Computed values

| Crystal | Space group | Case | Functional | Result |
|---|---|---|---|---|
| Sc4AgCu | P4/mmm | Pt substituting for Cu, 1 in 4 | GAM | density of states within about 0.4 eV of the Fermi energy 1.462 states/eV per atom; net spin magnetisation per cell 0.022 μB; maximum site-projected spin moment 0.010 μB |
| Ti3La4O12 | #148 | Ag_Ti (site 2 of 2), 1 in 6 | PBEsol | calculated gap between the highest occupied and lowest unoccupied levels 0.209 eV |
| Rh4RuV3 | #38 | Ti_V (site 1 of 3), 1 in 12 | PBEsol | ΔE_sub -0.53 eV |
| Al3Ga2As4Sb(010) surface | #44 | 4.1 Å film | HISS | calculated smallest valence-to-conduction band gap at the same k-point 2.138 eV |